DFT results

## a parallel bilayer of Bi2Te3 in AbCaB AbCaB stacking, sites lettered from the bottom, anions in capitals
r²SCAN+rVV10 results
remark: not checked against measurements
energy relative to AbCaB CaBcA stacking: 24.40 meV per unit cell